Within PET-OMat-S (machine-learned potential), a neutral Rh vacancy in MgRhCo2C in P4/mmm (30-atom cell, from the pure elements) is found to have an E_form of 1.04 eV.

A neutral Pd self-interstitial (Pd_{i}) in Pd2SrSiAs in #107 (25-atom cell, from the pure elements) was studied in r²SCAN+D3(BJ), where its E_form equals 1.77 eV.

A neutral vacancy on the O sublattice (V_{O}) (site 2 of 3) in BaGeAs2O8 in #12 (36-atom cell, from the pure elements) was studied in r²SCAN+rVV10, where its E_form equals 2.41 eV.

Within r²SCAN+SOC, a neutral vacancy on the Se sublattice (V_{Se}) in CuAsSe in #62 (24-atom cell, from the pure elements) is found to have an E_form of 2.05 eV.

Within rVV10, a neutral vacancy on the S sublattice (V_{S}) (site 2 of 8) in MoWZr2S8 in #6 (24-atom cell, from the pure elements) is found to have an E_form of 2.47 eV.

Within optB88-vdW, a neutral vacancy on the Te sublattice (V_{Te}) in TlKTeSe4 in #8 (28-atom cell, from the pure elements) (remark: doubtful: it includes the strain energy of another functional's geometry) is found to have an E_form of 1.43 eV.

Within MACE-MPA-0 (machine-learned potential), a neutral vacancy on the Ta sublattice (V_{Ta}) in NiNbTa in #69 (36-atom cell, from the pure elements) is found to have an E_form of 3.13 eV.

A neutral Te vacancy (site 4 of 4) in PtSeTe in P3m1 (36-atom cell, from the pure elements) was studied in TM (remark: doubtful: it includes the strain energy of another functional's geometry), where its E_form equals 1.78 eV.

A neutral Nb-on-Ti antisite (site 2 of 2) in Ti4TaNb3C8 in C2/m (48-atom cell, from the pure elements) was studied in PET-OMat-S (machine-learned potential), where its E_form equals 0.82 eV.

Within DFT-HSE06, a neutral Cu vacancy (site 1 of 4) in Au2Cu4Sn3Bi3 in P3m1 (36-atom cell, from the pure elements) (remark: doubtful: it includes the strain energy of another functional's geometry) is found to have an E_form of 0.34 eV.

Within rMS-RPBEl, a neutral vacancy on the Ga sublattice (V_{Ga}) (site 3 of 6) in Ga6InAsSb6 in #1 (42-atom cell, from the pure elements) (remark: doubtful: it includes the strain energy of another functional's geometry) is found to have an E_form of 2.15 eV.

A neutral vacancy on the Ag sublattice (V_{Ag}) in AgCa5 in #12 (36-atom cell, Ca-rich) was studied in optB88-vdW (remark: doubtful: it includes the strain energy of another functional's geometry), where its E_form equals 0.48 eV.

A neutral Cl interstitial in TcCl3 in C2/m (32-atom cell, Cl-rich) was studied in r²SCAN+rVV10, where its E_form equals 1.67 eV.

Within DFT-r2SCAN, a neutral vacancy on the O sublattice (V_{O}) (next to 1 Te) in Rb2TeO4 in #139 (35-atom cell, from the pure elements) is found to have an E_form of 1.51 eV.

A neutral Mg vacancy in MgZn3Se4 in P-43m (32-atom cell, from the pure elements) was studied in TM (remark: doubtful: it includes the strain energy of another functional's geometry), where its E_form equals 4.58 eV.

A neutral As vacancy (site 5 of 5) in In5GaAs5Sb in Cm (36-atom cell, from the pure elements) was studied in BEEF-vdW (remark: doubtful: it includes the strain energy of another functional's geometry), where its E_form equals 1.74 eV.

A neutral vacancy on the As sublattice (V_{As}) (site 3 of 6) in Ga5BAs6 in #8 (72-atom cell, from the pure elements) was studied in PET-OMAD-S (machine-learned potential), where its E_form equals 2.61 eV.

A neutral vacancy on the Nb sublattice (V_{Nb}) (site 2 of 5) in AlNb14Ti in #123 (32-atom cell, from the pure elements) was studied in DFT-r2SCAN, where its E_form equals 1.99 eV.

Within DFT-r2SCAN, a neutral vacancy on the Ni sublattice (V_{Ni}) (site 4 of 4) in Al6CuNi4Rh in #38 (24-atom cell, from the pure elements) is found to have an E_form of 1.24 eV.

Within DFT-HSE06, a neutral Ge vacancy in Y2NiGe3 in P6/mmm (24-atom cell, from the pure elements) (remark: doubtful: it includes the strain energy of another functional's geometry) is found to have an E_form of 2.01 eV.

A neutral Li interstitial in CuCd6InO8 in P-42m (32-atom cell, from the pure elements) was studied in DFT-PBEsol, where its E_form equals -1.87 eV.

Within DFT-PBEsol, a neutral vacancy on the Ru sublattice (V_{Ru}) in RuNb5 in #123 (24-atom cell, Nb-rich) is found to have an E_form of 2.30 eV.

Neutral Zn on the Te site (Zn_{Te}) in Zn3Hg2Se4Te in #160 (40-atom cell, from the pure elements) was studied in DFT-HSE06 (remark: doubtful: it includes the strain energy of another functional's geometry), where its E_form equals 3.77 eV.

A neutral vacancy on the Cu sublattice (V_{Cu}) (next to 6 Cu and 6 Si) in Cu3Si2 in #166 (35-atom cell, Si-rich) was studied in DFT-r2SCAN, where its E_form equals 0.63 eV.